Task: estimate the HSEsol result for Zr2TiS3Se3 [Cm, No. 8].
Answer: calculated band gap 0.77 eV

Q: What does HSE06 give for a two-dimensional structure of Zr12PS19Te4?
A: The calculated widest gap near the Fermi level is 1.357 eV and the calculated gap between filled and empty levels is 0.000 eV.

Q: What does r2SCAN give for molybdenum on the iridium site (Mo_Ir) in Ca4IrO6 [R-3c, No. 167] (1 of 4 replaced)?
A: The lattice constant a is 9.317 Å, the lattice constant c is 11.21 Å, the mean distance from the doped site to its 6 nearest neighbours is 1.927 Å and the change in volume per atom is 0.585 %.

Q: What does HISS give for B2PAs [I-42d]?
A: The calculated smallest direct gap is 2.422 eV.

Task: estimate the rev-vdW-DF2 result for Pt2SSe2Te [P2_1, No. 4].
Answer: electron effective mass 0.61 m_e

Task: estimate the r2SCAN result for a neutral Ge vacancy in K2BeGeTe4 [I-4] (32-atom cell, from the pure elements).
Answer: formation energy 1.81 eV

Q: What does r2SCAN give for antimony on the tin site (Sb_Sn) in Ca3Ir4Sn4 [I-42m, No. 121] (1 of 12 replaced)?
A: The substitution energy is -0.30 eV.

Q: What does LDA give for a neutral vacancy on the aluminum sublattice (V_Al) (site 3 of 3) in InAl5P6 [C222, No. 21] (pure-element reservoirs, 24-atom supercell) (remark: doubtful: it includes the strain energy of another functional's geometry)?
A: The formation energy is 5.16 eV.

Task: estimate the HSEsol result for the (100) facet of Tl2HSBr [P2_1/m, No. 11] (18.0 Å thick film).
Answer: ionization potential 5.39 eV

Task: estimate the r2SCAN result for a two-dimensional structure of NbTe2 (niobium ditelluride) [P6_3/mmc, No. 194] (1-layer-thick film).
Answer: work function 4.71 eV

Q: What does r2SCAN give for zinc on the magnesium site (Zn_Mg) (next to 4 Ag and 4 Mg) in Mg2LaAg [F-43m, No. 216] (1 of 16 replaced)?
A: The lattice constant a is 7.293 Å, the mean distance from the doped site to its 8 nearest neighbours is 3.117 Å and the change in volume per atom is -1.202 %.

Task: estimate the PBEsol result for Ba2GeO2S2 [P2_1/m, No. 11] (remark: without LO-TO splitting).
Answer: highest zone-center phonon 678 cm-1